Calculated properties

Calculations on a (1 1 0) slab of Fe$_2$CoNi (Pmmm) (5.9 Å film) with DFT-LDA yield a work function of 5.38 eV.
Calculations on a (1 1 0) slab of MoNi (P4/mmm) (9.2 Å film) with rSCAN yield a work function of 4.40 eV.